First-principles data

transition-state theory on PBEsol with r2SCAN+rVV10's prefactor predicts that a Pt adatom on Cu(100) (remark: the same calculation in r2SCAN+rVV10 missed its lab check on barriers) has a single-path hopping rate in the most favourable direction at 25 °C of 1.4e-05 s⁻¹, a single-path hopping rate in the most favourable direction at 100 °C of 0.040 s⁻¹, a single-path hopping rate in the most favourable direction at 250 °C of 370 s⁻¹ and a single-path hopping rate in the most favourable direction at 400 °C of 57000 s⁻¹.